Calculated properties

ordered Mg₀.₅Zn₀.₅O [Pm], -0.5% biaxial strain in the (001) plane
functional: rigid-ion Morse (force field)
E(ε) − E(0): 0.553 meV atom⁻¹
mean in-plane stress (negative in compression): -1.906 GPa

rock-salt BiHo, +3% shear strain between [110] and [001]
functional: SevenNet-0 (machine-learned potential)
E(ε) − E(0): 0.691 meV atom⁻¹
stress in shear: 0.252 GPa

cubic BaZrO3 [Pm-3m], +1.5% uniaxial strain along [001]
functional: rigid-ion Morse (force field)
E(ε) − E(0): 3.360 meV atom⁻¹
uniaxial stress (+ tensile, − compressive): 4.727 GPa

chalcopyrite BeGeP₂, +1.5% uniaxial strain along [001]
functional: PET-OMat-S (machine-learned potential)
E(ε) − E(0): 1.554 meV atom⁻¹
uniaxial stress (+ tensile, − compressive): 1.855 GPa

ordered Cd₀.₅Zn₀.₅S [P3m1], +3% biaxial strain in the (0001) plane, other dimensions held
functional: Stillinger-Weber (force field)
E(ε) − E(0): 22.86 meV atom⁻¹
mean in-plane stress (negative in compression): 5.225 GPa

rock-salt ZrN [Fm-3m], -1% biaxial strain in the (001) plane
functional: PET-MAD-S 1.6 (machine-learned potential)
E(ε) − E(0): 4.059 meV atom⁻¹
mean in-plane stress (negative in compression): -5.542 GPa

PbSnSeTe [P2₁/m], -1.2% biaxial strain in the (100) plane
functional: DFT (PBEsol)
remark: doubtful
E(ε) − E(0): 2.433 meV atom⁻¹

sinoite (Si₂N₂O), -2% biaxial strain in the (001) plane
functional: MACE-MPA-0 (machine-learned potential)
E(ε) − E(0): 9.165 meV atom⁻¹
mean in-plane stress (negative in compression): -5.719 GPa

AlBNP [Cm], +1% uniaxial strain along [001], other dimensions held
functional: DFT (r2SCAN)
E(ε) − E(0): 1.020 meV atom⁻¹
uniaxial stress (+ tensile, − compressive): 2.860 GPa

PtNa₂O₂ [Immm], +1.2% biaxial strain in the (001) plane
functional: PET-OMAD-S (machine-learned potential)
E(ε) − E(0): 2.174 meV atom⁻¹
mean in-plane stress (negative in compression): 2.128 GPa

Hf₂SSe₂Te [P3m1], +3.38% shear strain between [11-20] and [0001]
functional: r²SCAN+D3(BJ)
E(ε) − E(0): 0.939 meV atom⁻¹
stress in shear: 0.344 GPa

ordered Ta₁.₅Nb₀.₅O₅ [Pm], +1.5% shear strain between [100] and [001]
functional: MACE-MPA-0+D3(BJ) (machine-learned potential)
E(ε) − E(0): 1.332 meV atom⁻¹
stress in shear: 0.739 GPa

NiPdCoFe [Pmmm], +3.6% shear strain between [001] and [100]
functional: PET-OMat-S (machine-learned potential)
E(ε) − E(0): 5.620 meV atom⁻¹
stress in shear: 4.076 GPa

Al₂YLaO₆ [R32], -1% uniaxial strain along [0001]
functional: PET-MAD-S 1.6 (machine-learned potential)
E(ε) − E(0): 1.202 meV atom⁻¹
uniaxial stress (+ tensile, − compressive): -3.678 GPa

TaNb2VO10 [Amm2], +2% biaxial strain in the (100) plane, other dimensions held
functional: PET-OMat-S (machine-learned potential)
E(ε) − E(0): 8.789 meV atom⁻¹
mean in-plane stress (negative in compression): 3.929 GPa

GaTlPAs [Pmm2], +2% uniaxial strain along [001], other dimensions held
functional: PET-MAD-S 1.6 (machine-learned potential)
E(ε) − E(0): 2.865 meV atom⁻¹
uniaxial stress (+ tensile, − compressive): 1.807 GPa